DFT results

GGA-PBEsol predicts that intermetallic NbMnFe in No. 74 has a volume of 12.5 Å³ per atom.
GGA-PBEsol gives VWBC in No. 25 (2/2 SL) an energy of formation of -0.21 eV per atom.
r²SCAN predicts that CdHgSeS in R3m (1 + 1 superlattice) has a volume of 22.1 Å³ per atom.
r²SCAN predicts that intermetallic Pt₅Sn in No. 65 has a volume of 15.9 Å³ per atom.
MACE-MPA-0 (machine-learned potential) gives LuScMn₂Ru₂Si₂Ge₂ in No. 3 (2/2 SL) an energy of formation of -0.63 eV per atom.
BLYP gives Mg2PdAl in P63/mmc a computed band gap of 0.00 eV.
DFT-LDA predicts that intermetallic Ti₂Au in No. 139 has a density of states within about 0.4 eV of the Fermi level of 0.820 states/eV per atom.
GGA-PBEsol predicts that intermetallic CaCuBi in No. 216 has a bulk modulus of 55 GPa.